{"compound": "monoclinic Li2ZrO3", "system": "(010) slab, 13.6 Å slab", "method": "SevenNet-0 (machine-learned potential)", "surface energy [J/m2]": 2.10}
{"compound": "LiZrTa", "space_group": "No. 194", "system": "(10-10) slab, 12.4 Å slab", "method": "DFT (PBE)", "surface energy [J/m2]": 1.31}
{"compound": "baddeleyite-type TiO2", "system": "(001) slab, 5.0 Å slab", "lab value": "TiO2 (rutile, P42/mnm): mean surface energy 2.2 J/m² (anhydrous surface)", "method": "r2SCAN meta-GGA", "surface energy [J/m2]": 0.82}
{"compound": "MnGaSn", "space_group": "No. 129", "system": "(100) slab, 10.1 Å slab", "method": "MACE-MPA-0 (machine-learned potential)", "surface energy [J/m2]": 0.84}
{"compound": "ZrTaNb2N4", "space_group": "No. 156", "system": "(11-20) slab, 6.0 Å slab", "method": "DFT (PBEsol)", "surface energy [J/m2]": 2.77}
{"compound": "NiAs-type MgTe", "system": "(10-10) slab, 14.7 Å slab", "method": "DFT-LDA", "surface energy [J/m2]": 0.57}
{"compound": "PbGeSSe", "space_group": "Pmn21", "system": "(100) surface, 6.1 Å film", "method": "DFT-LDA", "remark": "doubtful: it includes the strain energy of another functional's geometry", "surface energy [J/m2]": 0.54}
{"compound": "In2Bi", "space_group": "No. 187", "system": "(11-20) slab, 5.4 Å slab", "method": "PET-MAD-S 1.6 (machine-learned potential)", "surface energy [J/m2]": 0.26}